{"compound": "breakup of the free CoF₂(NH₂)⁻ ion into separated CoF₂ and NH₂⁻ fragments", "method": "ωB97M-V//ωB97X-D3(BJ)", "remark": "not checked against measurements; a structure keeps a stray imaginary mode", "dissociation energy at 0 K [eV]": 3.78}
{"compound": "gas-phase dissociation Sn(OH)(dmamp)⁻ (rearranged) → Sn(OH)⁻ + dmamp", "system": "dmamp: 1-dimethylamino-2-methyl-2-propoxo", "method": "ωB97M-V//ωB97X-D3(BJ)", "remark": "not checked against measurements", "dissociation energy at 0 K [eV]": 3.43}
{"compound": "gas-phase dissociation RuCpH⁻ → RuCp⁻ + H", "method": "ωB97M-V//ωB97X-D3(BJ)", "remark": "not checked against measurements; a ground state's spin is unsure", "dissociation energy at 0 K [eV]": 3.24}
{"compound": "gas-phase fragmentation Rh(OH)⁺ → OH⁺ + Rh", "method": "ωB97M-V//ωB97X-D3(BJ)", "remark": "not checked against measurements; a ground state's spin is unsure; an atom's spin-orbit lowering may be too small", "dissociation energy at 0 K [eV]": 7.77}
{"compound": "breakup of the free Ge(NCO)₄⁻ ion into separated Ge(NCO)₃ and NCO⁻ fragments", "method": "ωB97M-V//ωB97X-D3(BJ)", "remark": "not checked against measurements", "dissociation energy at 0 K [eV]": 2.26}
{"compound": "reaction In(NCO)₂⁺(g) → In(NCO)(g) + NCO⁺(g)", "method": "ωB97M-V//ωB97X-D3(BJ)", "remark": "not checked against measurements", "dissociation energy at 0 K [eV]": 5.28}
{"compound": "removal of one neutral OH fragment from the free ZnF(OH)⁻ ion to leave ZnF⁻", "method": "ωB97M-V//ωB97X-D3(BJ)", "remark": "not checked against measurements", "dissociation energy at 0 K [eV]": 2.66}
{"compound": "the gas-phase dissociation RhCp2⁺ → RhCp + Cp⁺", "method": "ωB97M-V//ωB97X-D3(BJ)", "remark": "not checked against measurements", "dissociation energy at 0 K [eV]": 7.13}
{"compound": "gas-phase dissociation InMe2(OSiMe3)⁺ → InMe(OSiMe3)⁺ + CH3", "method": "ωB97M-V//ωB97X-D3(BJ)", "remark": "not checked against measurements", "dissociation energy at 0 K [eV]": 0.54}
{"compound": "the gas-phase dissociation InH2(OMe)⁺ → InH(OMe) + H⁺", "method": "ωB97M-V//ωB97X-D3(BJ)", "remark": "not checked against measurements", "dissociation energy at 0 K [eV]": 7.70}
{"compound": "gas-phase dissociation Ti(SMe)4⁻ → Ti(SMe)3 + SMe⁻", "method": "ωB97M-V//ωB97X-D3(BJ)", "remark": "not checked against measurements", "dissociation energy at 0 K [eV]": 3.23}
{"compound": "removal of one neutral fluorine atom from WHF₂⁺ in vacuum to leave WHF⁺", "method": "ωB97M-V//ωB97X-D3(BJ)", "remark": "not checked against measurements", "dissociation energy at 0 K [eV]": 5.95}